compound & symmetry & system & theory & remark & result & experiment \\
\hline
Sr$_2$OTe & Cmcm & - & r2SCAN & - & ΔH$_f$ -2.42 eV/atom & - \\
TiMoSi & Pnma & - & PET-OMAD-S (machine-learned potential) & - & ΔH$_f$ -0.67 eV/atom & - \\
ordered Ag$_3$In$_{0.5}$Al$_{0.5}$ & P4/mmm & Cd incorporated on the Ag sublattice (Cd$_{\mathrm{Ag}}$) (next to 8 Ag, 2 Al and 2 In), site fraction 1/24 & r²SCAN+SOC & doubtful: it includes the strain energy of another functional's geometry & ΔE$_{sub}$ 0.04 eV & - \\
SrMgSe$_2$ & R$\bar{3}$m & - & r²SCAN+SOC & - & ΔH$_f$ -1.86 eV/atom & - \\
Tl$_2$WCl$_4$Br$_2$ & C2/m & - & HSE03 & doubtful: the run may have ended in a false, metastable or unconverged electronic or spin state & density of states N(E) averaged over approximately E$_F$ ± 0.4 eV 0.448 states/eV per atom & - \\
Y$_3$PdZn$_3$Si$_2$ & P31m & neutral interstitial Pd (Pd$_{\mathrm{i}}$), 27-atom simulation cell, with respect to the elemental phases & PET-MAD-S 1.6 (machine-learned potential) & - & formation energy 1.39 eV & - \\
Zr$_4$NS & - & (110) surface slab, t$_{film}$ ≈ 8 Å, surface ∥ parent {100}_tet, Te replacing the outermost S & r2SCAN & - & vacuum work function 3.26 eV & - \\
Co$_3$Ag$_2$ & P3m1 & - & EAM (force field) & - & Voigt–Reuss–Hill shear modulus 48.48 GPa; Hill-averaged Young's modulus 130.8 GPa; single-crystal elastic constant C11 215.7 GPa; single-crystal elastic constant C12 124.7 GPa; single-crystal elastic constant C13 97.06 GPa; single-crystal elastic constant C33 233.5 GPa & - \\
Ag$_4$ZnIn$_2$ & C2/m & (100) surface, 5.8 Å thick film & r2SCAN & - & vacuum work function 4.12 eV & - \\
Au$_{12}$AgZn$_3$ & P4/mmm & neutral vacancy on the Au sublattice (V$_{\mathrm{Au}}$) (site 4 of 5), 32-atom simulation cell, with respect to the elemental phases & PET-MAD-S 1.6 (machine-learned potential) & - & formation energy 0.41 eV & - \\
Cu$_2$O & Cmcm & - & HSE12s & - & calculated energy gap 2.16 eV & Cu2O (phase not stated): band gap 2.17 eV (4.2 K, direct, parity-forbidden transition, optical absorption) \\
ScIn2GaO6 & Cm & neutral In vacancy (site 2 of 2), 30-atom cell & r2SCAN & - & average outward relaxation of the first-neighbor shell around the defect 0.110 Å; maximum host-atom displacement Δr$_{max}$ 0.330 Å & - \\
FeMnPtPd2Ni3 & Pm & - & HISS & doubtful: the cell isn't fully relaxed & calculated energy gap 0.00 eV & - \\
ZrTiGe & P$\bar{6}$2m & (10$\bar{1}$0) surface, 18.3 Å thick film & PBEsol & - & surface energy γ 2.39 J m⁻² & - \\
Ti$_2$Rh & I4/mmm & - & r²SCAN+rVV10 & - & density of states N(E) averaged over approximately E$_F$ ± 0.4 eV 0.553 states/eV per atom & - \\
YAgS$_2$ & C2/m & (110) surface, 11.5 Å thick film & TASK & - & calculated min. direct gap 3.315 eV & - \\
YInV2O8 & I-4m2 & (100) surface, 7.0 Å film & HISS & doubtful: it includes the strain energy of another functional's geometry & surface energy γ 0.56 J m⁻² & - \\
CaInF$_6$ & Fm$\bar{3}$m & (001) surface, 4.3 Å thick film & r²SCAN+D3(BJ) & - & calculated energy gap 0.00 eV & - \\
Na$_2$CdSTe & P3m1 & - & r2SCAN & - & hole effective mass (harmonic mean over directions) 0.389 m₀ & - \\
Ba2PI & R-3m & neutral P-on-I antisite, 28-atom cell & LDA & - & net μ$_{spin}$ per cell 2 Bohr magnetons; maximum spin magnetic moment on a single atom 1.052 Bohr magnetons & - \\
Hf2TiInC & P4/mmm & neutral C vacancy, 30-atom cell, from the pure elements & HSE06 & doubtful: it includes the strain energy of another functional's geometry & formation energy 2.24 eV & - \\
BaPd$_6$Ge$_4$ & P$\bar{6}$m2 & - & PBEsol & - & density of states N(E) averaged over approximately E$_F$ ± 0.4 eV 0.440 states/eV per atom & - \\
KRb5Br6 (potassium rubidium bromide) & Cm, No. 8 & - & r2SCAN & - & ΔH$_f$ -2.06 eV/atom & - \\
Ru2CoNi2Al3 & R3m & - & PBEsol+DMFT & - & long-time d-shell moment in the paramagnet (maximum over sites) 1.741 Bohr magnetons; largest instantaneous d-electron local moment 1.952 Bohr magnetons & - \\
Cs3TaO4 & I-42m & (100) surface, 9.2 Å film & HSE06 & - & mean nearest-neighbour (NN) spacing 2.200 Å; slab thickness d between the centres of the outermost atoms 8.163 Å; shortest interatomic distance 1.842 Å & - \\
In$_4$GaAlSb$_6$ & P3m1 & - & PET-MAD-S 1.6 (machine-learned potential) & - & single-crystal elastic constant C44 20.20 GPa; VRH Poisson's ratio 0.282; hardness (Vickers, empirical estimate) 3.446 GPa & - \\
AuSn4 & - & (010) film, about 12 Å thick & SOGGA & - & vacuum work function 4.01 eV & - \\
Mg$_2$HfFeRh$_4$ & P4/mmm & - & r2SCAN & - & calculated energy gap 0.00 eV & - \\
Cs2PdI2Cl4 & I4/mmm, no. 139 & (100) face, 16.1 Å thick film & PBEsol & - & surface energy γ 0.14 J m⁻² & - \\
Co$_3$GaAl$_2$ & P4/mmm & - & TASK & - & density of states N(E) averaged over approximately E$_F$ ± 0.2 eV 0.435 states/eV per atom & - \\
ordered ScSe$_{0.5}$S$_{0.5}$ & P6$_3$/mmc & neutral vacancy on the Sc sublattice (V$_{\mathrm{Sc}}$), simulation box of 32 atoms & HSE06 & doubtful: the average over energy may be far from the value at the Fermi level itself, and can even change the other way & density of states N(E) averaged over approximately E$_F$ ± 0.4 eV 0.318 states/eV per atom & - \\
L12 TiPt$_3$ & Pm$\bar{3}$m & (311) surface, 4.7 Å thick film & r2SCAN & - & mean nearest-neighbour (NN) spacing 2.515 Å; slab thickness d between the centres of the outermost atoms 3.128 Å; shortest interatomic distance 2.386 Å & - \\